When Ge4O3S5 [P2] is calculated with r²SCAN, the G is 19 GPa and the elastic modulus is 45 GPa.
We ran r²SCAN on Ta2YbO6 [Pnma] and found that its G is 87 GPa and its elastic modulus is 220 GPa.
We ran r²SCAN on Mg2InB2 [P-6m2] and found that its G is 60 GPa and its elastic modulus is 148 GPa.
We ran r²SCAN+rVV10 on CuCrS2 [P63mc] and found that its G is 48 GPa and its elastic modulus is 125 GPa.
When CuBS2 [R3c] is calculated with r²SCAN, the G is 16 GPa and the elastic modulus is 43 GPa.
We ran r²SCAN on NbAl3Li4O8 [P3m1] and found that its G is 98 GPa and its elastic modulus is 242 GPa.
When CuDySi [P63/mmc] is calculated with r²SCAN, the G is 63 GPa and the elastic modulus is 157 GPa.
We ran GGA-PBEsol on WMo2Tc3Al [P4/mmm] and found that its G is 125 GPa and its elastic modulus is 324 GPa.
When Hf3Co2Cu2Sb4 [P-4m2] is calculated with r²SCAN, the G is 67 GPa and the elastic modulus is 169 GPa.
When PbCs2Si [I-4c2] is calculated with r²SCAN, the G is 6 GPa and the elastic modulus is 15 GPa.
When Ru3Ta4 [R-3m] is calculated with GGA-PBEsol, the G is 97 GPa and the elastic modulus is 257 GPa.
When NiLaGe3 [I4mm] is calculated with r²SCAN, the G is 51.4 GPa and the elastic modulus is 131 GPa.
We ran r²SCAN on Ta5Ti3Pb3Ca4O24F3 [P1] and found that its G is 74 GPa and its elastic modulus is 184 GPa.
When ScTiTe2 [P-3m1] is calculated with r²SCAN, the G is 35 GPa and the elastic modulus is 88 GPa.
We ran r²SCAN on La2SrO4 [I-42d] and found that its G is 31 GPa and its elastic modulus is 84 GPa.
When Bi3CsGe2As6O24 [P-3] is calculated with r²SCAN, the G is 54 GPa and the elastic modulus is 139 GPa.